{"compound": "Al₉Pd₁₃", "space_group": "#164", "system": "Au replacing Pd (site 1 of 4), 1 in 26", "method": "r²SCAN+rVV10", "average DOS within approximately ±0.4 eV of the Fermi level [states/eV per atom]": 0.284}
{"compound": "BiCo₃La₃", "space_group": "#176", "system": "(0001) facet, 8.5 Å film", "method": "DFT (r2SCAN)", "E_surf [J/m²]": 1.1}
{"compound": "MgSe₃Y₂", "space_group": "#139", "system": "(001) facet, 8.6 Å film", "method": "DFT (r2SCAN)", "average DOS within approximately ±0.2 eV of the Fermi level [states/eV per atom]": 0.545}
{"compound": "AlMgZr₆", "space_group": "#123", "method": "DFT (r2SCAN)", "average DOS within approximately ±0.4 eV of the Fermi level [states/eV per atom]": 0.886}
{"compound": "Rh₄Sc₂SnZn", "space_group": "#166", "system": "(10-10) facet, 3.8 Å film", "method": "DFT (r2SCAN)", "electron work function [eV]": 3.9}
{"compound": "Ag₂Cr₃S₈Ta", "space_group": "#166", "system": "neutral S vacancy (next to 1 Ag and 3 Cr), 28-atom cell", "method": "DFT-PBEsol", "average DOS within approximately ±0.4 eV of the Fermi level [states/eV per atom]": 0.187, "spin polarization near E_F [%]": 29.01, "M_tot per cell [μ_B]": 17.98, "maximum spin magnetic moment on a single atom [μ_B]": 2.736}
{"compound": "CuSbSe", "space_group": "Pnma", "system": "(010) surface, 6.1 Å film", "method": "DFT (r2SCAN)", "average nearest-neighbor distance [angstrom]": 2.407, "film thickness (nucleus to nucleus) [angstrom]": 4.461, "minimum nearest-neighbour distance [angstrom]": 2.282}
{"compound": "In₈Sn₃Sr₃", "space_group": "#12", "system": "neutral In vacancy (5-fold site), 28-atom cell", "method": "DFT-PBEsol", "average DOS within approximately ±0.4 eV of the Fermi level [states/eV per atom]": 0.433}
{"compound": "MoNb₂TaW₂", "space_group": "#38", "system": "(010) facet, 9.0 Å film", "method": "DFT-PBEsol", "calculated electronic band gap [eV]": 0.0}
{"compound": "Mg2PdAl", "space_group": "P63/mmc", "system": "(0001) surface, 17.2 Å film", "method": "rev-vdW-DF2", "remark": "doubtful: it includes the strain energy of another functional's geometry", "E_surf [J/m²]": 0.9}
{"compound": "Pt₃TaTi₄", "space_group": "#65", "method": "hybrid DFT (HSE06)", "calculated electronic band gap [eV]": 0.0}
{"compound": "Mg₃O₇Zn₄", "space_group": "#44", "system": "Ca replacing Mg (site 2 of 2), 1 in 6", "method": "hybrid DFT (HSE06)", "remark": "doubtful: it includes the strain energy of another functional's geometry", "energy of substitution [eV]": 0.1}
{"compound": "Hf2Mo2C3", "space_group": "P-1", "system": "neutral C vacancy (next to 4 Hf and 2 Mo), 35-atom cell, from the pure elements", "method": "DFT-PBEsol", "defect formation enthalpy ΔH_f [eV]": 1.6}
{"compound": "KTl2Br3", "space_group": "Immm", "system": "(010) surface, 6.5 Å film", "method": "hybrid DFT (HSE06)", "calculated electronic band gap [eV]": 4.2}
{"compound": "ordered Mg₀.₄Cd₀.₂Zn₀.₄Se", "space_group": "#160", "system": "(11-20) facet, 8.2 Å film", "method": "r²SCAN+D3(BJ)-ATM", "E_surf [J/m²]": 0.5}
{"compound": "CHf₆N₆V", "space_group": "#139", "method": "PET-OMAD-S (machine-learned potential)", "bulk elastic modulus [GPa]": 253}
{"compound": "Sb₃Se₂Te₂", "space_group": "#12", "system": "(001) facet, 14.3 Å film", "method": "r²SCAN+D3(BJ)-ATM", "electron work function [eV]": 4.1}
{"compound": "AlCa₃Mg₂", "space_group": "#10", "system": "neutral Mg-on-Al antisite, 48-atom cell", "method": "DFT-PBEsol", "average DOS within approximately ±0.4 eV of the Fermi level [states/eV per atom]": 0.712}
{"compound": "SeSr₃Te₂", "space_group": "#71", "method": "DFT-PBEsol", "remark": "without LO-TO splitting", "maximum zone-center phonon frequency (no LO-TO splitting) [1/cm]": 142}
{"compound": "trirutile O₆Ta₂V", "system": "Sb replacing vanadium, 1 in 4", "method": "hybrid DFT (HSE06)", "remark": "not the ground state; doubtful: the moment doesn't fit the electron count, so bands are partly filled on this k-mesh", "calculated largest E_g near the Fermi energy [eV]": 1.364, "calculated energy of the lowest unoccupied state relative to the highest occupied state [eV]": 0.000, "M_tot per cell [μ_B]": 8.75, "maximum spin magnetic moment on a single atom [μ_B]": 2.569}
{"compound": "AuLi₅O₄", "space_group": "#12", "system": "S replacing O, 1 in 16", "method": "BEEF-vdW", "remark": "doubtful: it includes the strain energy of another functional's geometry", "energy of substitution [eV]": 2.4}
{"compound": "NbRh2Al3", "system": "(110) film, about 8 Å thick (on the ordered crystal's own axes), with Ag for the outermost Al", "method": "DFT-PBEsol", "average DOS within approximately ±0.2 eV of the Fermi level [states/eV per atom]": 0.672}
{"compound": "Cs2NiP2S6", "space_group": "P21/c", "system": "neutral P vacancy, 44-atom cell", "method": "hybrid DFT (HSE06)", "calculated largest E_g near the Fermi energy [eV]": 1.935, "calculated energy of the lowest unoccupied state relative to the highest occupied state [eV]": 1.935, "maximum spin magnetic moment on a single atom [μ_B]": 1.585}
{"compound": "AsSbSr₃", "space_group": "#59", "system": "S replacing As, 1 in 6", "method": "DFT-PBEsol", "remark": "doubtful: the moment doesn't fit the electron count, so bands are partly filled on this k-mesh", "M_tot per cell [μ_B]": 0.781, "maximum spin magnetic moment on a single atom [μ_B]": 0.029}